## α-cristobalite SiO2(101) with 4.9 NH2 per nm², etch step (*O)SiF3 + HF(g) → *OH + SiF4(g) (HF breaking the last Si-O back bond; once the site has reacted with 2 HF), 1.63 nm² cell
HSE06-D3(BJ)//r2SCAN+rVV10 with a ωB97M-V cluster correction results
remark: not checked against measurements; a better way to the gas may need less; the surface is metastable, as it has a lower form
desorption energy of the gaseous product: 0.48 eV

## zinc-blende ZnS(110), with one H2S for each top Zn, a third of them split into SH and H, etch step *Zn + *SH + HCl(g) → *Zn-Cl + H2S(g) (HCl turning SH into H2S), 1.22 nm² cell
r2SCAN+rVV10 results
remark: not checked against measurements; includes a rearrangement after desorption; the product is barely a minimum; the reference surface relaxed to a lower form
desorption energy of the gaseous product: -0.43 eV

## fluorinated α-Al2O3(0001) with surface densities of 5.1 nm⁻² terminal F and 5.1 nm⁻² bridging F, etch step *AlF2 + *O + HF(g) + H2O(g) → *AlF2-F + *O-H + H2O(g) (HF splitting its H-F bond over AlF2 and O, with H2O as the proton's relay), 1.37 nm² cell
HSE06-D3(BJ)//r2SCAN+rVV10 results
remark: not checked against measurements; a better way to the gas may need less; other bonds change too; the product isn't quite the equation's
desorption energy of the gaseous product: 1.10 eV

## β-Si3N4 (0001) slab with 6.0 surface NH2 and 6.0 surface NH per square nanometer, etch step (*N)2(*NH)Si(NH2) + HF(g) + HF(g) → (*N)(*NH)SiF(NH2) + *NH + HF(g) (HF breaking the Si-N back bond (to *N), with a second HF as the proton's relay), 1.50 nm² cell
rev-vdW-DF2//r2SCAN+rVV10 results
remark: not checked against measurements; a better way to the gas may need less
desorption energy of the gaseous product: 0.29 eV